DFT results

[r2SCAN ΔSCF on r2SCAN+rVV10 geometries] pristine (0001) facet of β-phase Si3N4, C atom (in CF2; bonded to 2 F, and to N of the surface) of reacted CF4 (split into CF2 (on N) and 2 × F (on Si)), coverage = 0.67/nm2 (remark: its lab check passed, but had no case like this; the surface is metastable, as it has a lower form; other products may be lower; less sure, as electrons probably drifted into a level that the hole pulls down): core-level C 1s binding energy (from the vacuum level of the adsorbate-free surface, calibrated to one measured line) = 296.36 eV
[RPBE ΔSCF on r2SCAN+rVV10 geometries] pristine Pd(111), C atom (in C5MoO5; bonded to O and Mo) of reacted Mo(CO)6 (split into C5MoO5 (on Pd) and CO (on Pd)), coverage = 0.95/nm2 (remark: its lab check passed, but had no case like this; other products may be lower; a charge-transfer final state, so the main line may lie higher): core-level C 1s binding energy (from the Fermi level, calibrated to one measured line) = 285.40 eV
[r2SCAN ΔSCF on r2SCAN+rVV10 geometries] hydroxylated monoclinic HfO2 (-111) facet with 2.3 terminal OH and 2.3 μ-OH groups per nm², C atom (bonded to 3 H and C; one of 4 alike) of intact adsorbed SiH2(NEt2)2, coverage = 0.57/nm2 (remark: its lab check passed, but had no case like this): core-level C 1s binding energy (from the vacuum level of the adsorbate-free surface, calibrated to one measured line) = 289.48 eV
[HSE06 ΔSCF on r2SCAN+rVV10 geometries] hydroxyl-terminated wurtzite ZnO(0001) with bridging OH at a surface density of 5.6 nm⁻², C atom (in C2H5; bonded to 3 H and C) of reacted GaEt3 (split into C4H10Ga (on O) and C2H5 (on Zn)), coverage = 0.92/nm2 (remark: its lab check passed, but had no case like this; the slab has an unscreened polarization field; the slab's own field lowers the top's lines by roughly 0.2 eV against the substrate's; other products may be lower): core-level C 1s binding energy (from the vacuum level of the adsorbate-free surface, calibrated to one measured line) = 287.52 eV
[HSE06 ΔSCF on r2SCAN+rVV10 geometries] amorphous Al2O3 with 7.2 OH per nm², C atom (bonded to N and 3 C; C-N 1.44 Å, C-C 1.53 to 1.54 Å) of intact adsorbed Mo(NtBu)2(NMe2)2, coverage 0.45 per nm² (remark: its lab check passed, but had no case like this; one small patch, and a learned potential made the glass; the surface is metastable, as it has a lower form; at best metastable, as a reacted form is lower; a bond of the surface opens): core-level C 1s binding energy (from the vacuum level of the adsorbate-free surface, calibrated to one measured line) = 291.88 eV
[RPBE ΔSCF on r2SCAN+rVV10 geometries] pristine Ir(111), C atom (in C7H9Ru; bonded to 2 H and 2 C) of the adsorbed product of the step Ru(EtCp)2 → Ru(EtCp)* + EtCp*, coverage = 0.98/nm2 (remark: its lab check passed, but had no case like this; the product may have lower forms): core-level C 1s binding energy (from the Fermi level, calibrated to one measured line) = 284.82 eV
[RPBE ΔSCF on r2SCAN+rVV10 geometries] pristine Cu(111), C atom (bonded to 2 H, N and C; one of 4 alike) of intact adsorbed SiH2(NEt2)2, coverage = 0.67/nm2 (remark: its lab check passed, but had no case like this): core-level C 1s binding energy (from the Fermi level, calibrated to one measured line) = 285.92 eV
[HSE06 ΔSCF on r2SCAN+rVV10 geometries] Ge(100)-p(2×2) (clean, buckled dimers), C atom (in C2H6In; bonded to 3 H and In; one of 2 alike) of the adsorbed product of the step InMe3 → InMe2* + Me*, coverage = 0.78/nm2 (remark: its lab check passed, but had no case like this; the product may have lower forms): core-level C 1s binding energy (from the vacuum level of the adsorbate-free surface, calibrated to one measured line) = 287.89 eV
[RPBE ΔSCF on r2SCAN+rVV10 geometries] bare Pt(111), C atom (in C5O5W; bonded to O and W, and to Pt of the surface; one of 3 alike) of the adsorbed product of the step W(CO)6 → W(CO)5* + CO*, coverage 0.94 per nm² (remark: its lab check passed, but had no case like this; the program warned about the relaxation's electronic state; the product may have lower forms): core-level C 1s binding energy (from the Fermi level, calibrated to one measured line) = 285.33 eV
[r2SCAN ΔSCF on r2SCAN+rVV10 geometries] pristine Mo(110), C atom (bonded to 3 H and C; one of 12 alike) of intact adsorbed Hf(OtBu)4, coverage = 0.65/nm2 (remark: its lab check passed, but had no case like this): core-level C 1s binding energy (from the Fermi level, calibrated to one measured line) = 284.89 eV
[HSE06 ΔSCF on r2SCAN+rVV10 geometries] hydroxylated (010) face of beta-Ga2O3 bearing 5.8 terminal and 5.8 bridging OH groups per square nanometer, C atom (in C4H10Ga; bonded to 3 H and C; C-C 1.54 Å) of the adsorbed product of the step O-H* + GaEt3 → O-GaEt2* + C2H6, coverage = 0.73/nm2 (remark: its lab check passed, but had no case like this; the product may have lower forms): core-level C 1s binding energy (from the vacuum level of the adsorbate-free surface, calibrated to one measured line) = 289.55 eV
[PBEsol ΔSCF on r2SCAN+rVV10 geometries] TiN(111), with a full layer of O in the places of the next N, and H on one O in three, C atom (in C11H24HfN3, which has no bond to the surface; bonded to 3 H and N; one of 6 alike) of reacted HfCp(NMe2)3 (turned into C11H24HfN3 (with H from the slab, with no bond to the surface)), coverage 0.62 per nm² (remark: its lab check passed, but had no case like this; an idealized termination; other products may be lower; the hole is probably overscreened in this small cell; a charge-transfer final state, so the main line may lie higher): core-level C 1s binding energy (from the Fermi level, calibrated to one measured line) = 287.12 eV